Within PBEsol, an atomically thin sheet of uranium difluoride dioxide (UO<sub>2</sub>F<sub>2</sub>) is found to have an ionization energy of 8.82 eV.
Within HSE12s, a neutral Se-on-S antisite defect (SeS) (site 2 of 4) in a sheet of ordered HfS<sub>1.6</sub>Se<sub>0.4</sub> (supercell of 30 atoms) is found to have an ionization energy of 6.76 eV.
Within rVV10, an atomically thin sheet of ordered InSe<sub>0.75</sub>S<sub>0.25</sub> (space group Pm) (N = 2 layers) (remark: doubtful) is found to have an ionization energy of 5.72 eV.
Within HSE06, the In<sub>2</sub>SrN<sub>2</sub>(11-20) surface (space group P6<sub>3</sub>/mmc) (d<sub>slab</sub> = 3.5 Å) is found to have an ionization energy of 3.31 eV.
Within r2SCAN+D4, the (100) surface of LuInO3 (space group Pnma) (11.4 Å film) is found to have an ionization energy of 6.05 eV.
Within HSE06, a (001)-oriented surface of rubidium ozonide (RbO<sub>3</sub>) (space group P2<sub>1</sub>/c) (d<sub>slab</sub> = 11.2 Å) is found to have an ionization energy of 4.71 eV.
the HfBaAs<sub>2</sub>(11-20) surface (space group R-3m) (d<sub>slab</sub> = 8.0 Å) was studied in mBEEF, where its ionization energy equals 3.55 eV.
Within PBEsol, the (010) surface of IrSbS (space group Pca21) (18.1 Å film) is found to have an ionization energy of 4.79 eV.
The (010) surface of ScIn2N3 (space group Immm) (4.6 Å film) was studied in r2SCAN+rVV10+SOC, where its ionization energy equals 4.29 eV.
the AuAgK<sub>2</sub>S<sub>2</sub>(010) surface (space group C2/m) (d<sub>slab</sub> = 9.5 Å) was studied in TASK, where its ionization energy equals 4.30 eV.
Ge incorporated on the B sublattice (GeB) in a sheet of AgBSe<sub>2</sub> (substituted fraction x = 1/8) was studied in r2SCAN+D3(BJ), where its ionization energy equals 5.32 eV.
The (110) surface of Cd2SeTe (space group Pmc21) (11.5 Å film) was studied in PBEsol, where its ionization energy equals 5.46 eV.
Within GAM, the (100) surface of AgZnPS4 (space group I-4) (8.5 Å film) is found to have an ionization energy of 6.15 eV.
Within HISS, the CaCs<sub>2</sub>ClI<sub>3</sub>(010) surface (space group Immm) (d<sub>slab</sub> = 12.1 Å) is found to have an ionization energy of 6.60 eV.
The (11-20) surface of CsKCd2P2 (space group P-3m1) (6.6 Å film) was studied in PBEsol+D3(BJ), where its ionization energy equals 3.69 eV.
the RhLiRb<sub>2</sub>H<sub>6</sub>(11-20) surface (space group P-3m1) (d<sub>slab</sub> = 11.8 Å) was studied in r2SCAN+D3(BJ), where its ionization energy equals 4.41 eV.
A (110)-oriented surface of sodium metagallate (NaGaO<sub>2</sub>) (space group I-42d) (d<sub>slab</sub> = 3.7 Å) was studied in HSE06, where its ionization energy equals 6.40 eV.
Within rev-vdW-DF2, the GaCuOS(001) surface (space group P2<sub>1</sub>/c) (d<sub>slab</sub> = 14.7 Å) is found to have an ionization energy of 5.06 eV.
Within HISS, the HgIn<sub>4</sub>Se<sub>3</sub>(110) surface (space group Pmn2<sub>1</sub>) (d<sub>slab</sub> = 12.0 Å) is found to have an ionization energy of 4.56 eV.
Within PBEsol, the BiPb<sub>2</sub>ScO<sub>6</sub>(010) surface (space group P2<sub>1</sub>/c) (d<sub>slab</sub> = 8.8 Å) is found to have an ionization energy of 5.68 eV.
the ordered GeS<sub>0.5</sub>Se<sub>0.25</sub>Te<sub>0.25</sub>(11-20) surface (space group R3m) (d<sub>slab</sub> = 9.8 Å) was studied in HSEsol, where its ionization energy equals 5.21 eV.
Within PBEsol+D3(BJ), S incorporated on the Br sublattice (SBr) in a sheet of LaBrI<sub>2</sub> (substituted fraction x = 1/8) is found to have an ionization energy of 6.21 eV.
Within vdW-DF2, the BeGeN<sub>2</sub>(010) surface (space group Pna2<sub>1</sub>) (d<sub>slab</sub> = 8.9 Å) is found to have an ionization energy of 6.41 eV.
Within HSE06, the Pb<sub>4</sub>MgSe<sub>5</sub>(100) surface (space group C2/m) (d<sub>slab</sub> = 6.1 Å) is found to have an ionization energy of 4.93 eV.
Within r²SCAN, the BiNiO<sub>4</sub>(110) surface (space group I4<sub>1</sub>md) (d<sub>slab</sub> = 9.5 Å) is found to have an ionization energy of 6.86 eV.
Within revTPSS, the Cd<sub>2</sub>ZnBe<sub>3</sub>Se<sub>3</sub>Te<sub>3</sub>(10-10) surface (space group P31m) (d<sub>slab</sub> = 6.1 Å) is found to have an ionization energy of 5.67 eV.
Within r2SCAN+D3(BJ)-ATM, the (11-20) surface of In2Al2BAs5 (space group R3m) (4.0 Å film) is found to have an ionization energy of 5.44 eV.
Within r²SCAN, the ordered In<sub>0.5</sub>Al<sub>0.5</sub>Sb(100) surface (space group P-4m2) (d<sub>slab</sub> = 11.2 Å) is found to have an ionization energy of 4.84 eV.
the Ge<sub>6</sub>TeSe<sub>5</sub>(010) surface (space group Cm) (d<sub>slab</sub> = 17.8 Å) was studied in r²SCAN, where its ionization energy equals 4.97 eV.
Within HSE06, the (010) surface of Ag2SnTe3 (space group Fdd2) (13.5 Å film) is found to have an ionization energy of 5.44 eV.
The (11-20) surface of CsRbPtC2 (space group P3m1) (8.2 Å film) was studied in LDA, where its ionization energy equals 2.60 eV.
Within OFR2, a sheet of SnAu2F8 (space group P-1) (2 layers) is found to have an ionization energy of 8.71 eV.